Compound	Case	Method	Remark	Breaking C–C bond length in the transition state [Å]	ν_imag of the transition state (magnitude, slab frozen) [cm-1]	q_Bader(ads) at the TS [e]	Zero-point energy contribution to the forward activation barrier [eV]
elementary step CC(O)CHCO* + * → OCCHCO* + C* on Ru(10-11)	-	rev-vdW-DF2	-	1.96	417	-1.38	-0.08
surface reaction CCCCC_ads → CCCC_ads + C_ads at the Al/Sc-terminated (111) surface of Al3Sc	-	rev-vdW-DF2	-	2.13	307	-4.77	-0.05
elementary step CCO* + * → CO* + C* on Rh(211)	-	rev-vdW-DF2	-	1.90	543	-0.58	-0.04
*CHCHC → *CHC + *CH on the Si-terminated (112) facet of tetragonal-phase MoSi2	-	rev-vdW-DF2	a much lower path may exist	2.09	366	-3.60	-0.10
the reaction C2H5* → CH3* + CH2* on Al/Ir-terminated IrAl(110)	-	rev-vdW-DF2	-	1.93	544	-0.39	-0.09
the reaction CH2C(C)O* → CH2CO* + C* on Pt(111)	-	rev-vdW-DF2	-	1.99	357	-0.23	-0.05
the reaction CCHCHCCHCO* → CHCCHCHC* + CO* on Ir(111)	-	rev-vdW-DF2	-	1.90	476	-0.57	-0.04
elementary step CCHCHCHCHC* + * → CHCHCHC* + CHC* on Si-terminated Mo3Si(110)	-	rev-vdW-DF2	-	2.51	216	-2.92	-0.10
the reaction CH3CH* → CH3* + CH* on Si-terminated Mo5Si3(110)	-	rev-vdW-DF2	-	2.08	527	-0.98	-0.11
surface reaction CH3C_ads → CH3_ads + C_ads at the Hf/N-terminated (100) surface of HfN	-	rev-vdW-DF2	the program warned about an electronic state	2.21	385	-0.70	-0.10
formation of 2 carbon adatoms from surface-bound C2 on the molybdenum (111) face	-	rev-vdW-DF2	-	3.21	115	-2.08	-0.03
reaction ring-C6* → chain-C6* on Al/Co-terminated CoAl(110)	chain-C6: a chain of bare carbon atoms, ring-C6: a ring of bare carbon atoms	rev-vdW-DF2	-	1.97	471	-2.70	-0.06
reaction C2* → 2 C* on Co/Si-terminated CoSi(100) precovered with 15.4 Si per nm²	1.17 nm² cell	rev-vdW-DF2	the surface itself rearranges; the layer rearranges into a higher form than its reference, and a lower one may exist	2.18	210	-4.13	-0.04
the reaction CHCN* → CH* + CN* on Si-terminated NiSi2(111)	-	rev-vdW-DF2	-	2.08	437	-1.95	-0.07
reaction cyclo[CCHCHCHCHCH]* → CHCHCHCHCHC* on Si-terminated C49-TiSi2(021) (axes a < c < b)	-	rev-vdW-DF2	-	2.15	245	-2.42	-0.14
cleavage of adsorbed C2H2 into 2 surface-bound CH fragments on the silicon-terminated (011) surface of PtSi (unit cell with b < a < c)	-	rev-vdW-DF2	the surface itself rearranges	2.00	316	-1.89	-0.08
the reaction CHCHCH* → C2H2* + CH* on Al/Ni-terminated NiAl(110)	-	rev-vdW-DF2	-	1.90	367	-2.27	-0.08
CH3CH* dissociation into CH3* and CH* on Co(0001)	-	rev-vdW-DF2	-	1.96	456	-0.52	-0.05
splitting of chemisorbed or physisorbed CH2CCHCCH into CH2CCHC* + CH* on aluminum-terminated θ-CuAl2(001)	-	rev-vdW-DF2	-	2.15	297	-4.26	-0.09
the reaction CCC* → C2* + C* on Ni-terminated δ-Ni2Si(100) (axes b < a < c)	-	rev-vdW-DF2	the surface itself rearranges	2.04	114	-2.07	-0.05
the reaction CHCC* → CH* + C2* on Cu(111)	-	rev-vdW-DF2	-	2.13	348	-1.23	-0.05
the reaction CHCHC* → CHC* + CH* on Si-terminated IrSi(011) (axes b < a < c)	-	rev-vdW-DF2	the barrier may be far too high, as the path may not begin at the reactant's lowest pose	2.33	231	-1.09	-0.10
CH3N(C)CH2C(CH)O* dissociation into CH3N(C)CH2CO* and CH* on Ni(111)	-	rev-vdW-DF2	-	1.88	369	-0.92	-0.07
reaction C2* → 2 C* on Ni/Si-terminated NiSi(010) (axes b < a < c)	-	rev-vdW-DF2	the surface itself rearranges	1.99	335	-2.88	-0.06